| formula | symmetry | system | theory | remark | result |
|---|---|---|---|---|---|
| Pt2TlZn | P4/mmm, No. 123 | - | PET-OMat-S (machine-learned potential) | without LO-TO splitting | highest Γ-point phonon frequency 193 1/cm |
| AlBNAs | P-6m2, No. 187 | - | MACE-MPA-0+D3(BJ) (machine-learned potential) | doubtful: it relaxed to a cell whose proportions differ from the given one's by over 8% | C44 13.99 GPa |
| Cs2LuAgI6 | Fm-3m | - | DFT-PBEsol | - | E_f -1.39 eV atom⁻¹ |
| Sn2SbAuTe5 | P3m1, No. 156 | - | DFT-PBEsol | doubtful: it includes the strain energy of another functional's geometry | E_f -0.12 eV atom⁻¹ |
| In8Te2Se5S | Pm | - | MACE-MPA-0+D3(BJ) (machine-learned potential) | - | V/N 31.2 Å³ per atom |
| LaScS3 | R3m, No. 160 | at 4.5 GPa | MACE-MPA-0 (machine-learned potential) | - | V/N 22.9 Å³ per atom |
| ilmenite-type ZnGeO3 | R-3, No. 148 | - | DFT-PBEsol | - | V/N 9.9 Å³ per atom |
| L10 TiGa | P4/mmm | +2.4% uniaxial strain along [001] | DFT (r2SCAN) | - | frequency of the lowest Γ-point optical mode (negative values denote imaginary frequencies) 193.6 1/cm |